Q: What does HISS give for a (0001)-oriented surface of ThCs₂I₆ in P-3m1 (20.5-Å-thick slab)?
A: The theoretical energy gap is 4.4 eV.

Task: estimate the r2SCAN+D3(BJ) result for a two-dimensional structure of Nb₃TeCl₇ in P-3m1 (1 monolayer).
Answer: mean NN distance 2.501 Å, distance between the outermost atomic planes 3.710 Å and a-axis length 6.900 Å

Q: What does DFT (PBEsol) give for a substitutional Ge impurity at the W site in D019 Ir₃W (1 out of 6)?
A: The electronic DOS in a window of about ±0.4 eV centered on the Fermi energy is 0.489 states/eV per atom.

Q: What does DFT (r2SCAN) give for a (100)-oriented surface of Sn₄CdTe₅ in I4/m (4.9-Å-thick slab)?
A: The electronic DOS in a window of about ±0.2 eV centered on the Fermi energy is 0.299 states/eV per atom.

Q: What does r2SCAN+SOC give for Sc₂YCaSe₄ in P2/m?
A: The electronic DOS in a window of about ±0.4 eV centered on the Fermi energy is 0.502 states/eV per atom.

Task: estimate the hybrid DFT (HSE06) result for a substitutional Ge impurity at the Ga site in ordered InGa₀.₅Al₀.₅S₃ in C2/c (1 out of 4) (remark: doubtful: the k-mesh, or the interpolation on it, may be too coarse).
Answer: theoretical largest energy gap near the Fermi level 2.083 eV

Q: What does r2SCAN+D3(BJ)-ATM give for neutral antisite Sc on the Y sublattice in PdScY in P31m (supercell size: 27 atoms, reference: pure elements)?
A: The formation energy is 0.2 eV.

Task: estimate the vdW-DF-cx result for AuTi₂ in I4/mmm (remark: without LO-TO splitting).
Answer: highest Γ-point phonon frequency 308 cm^-1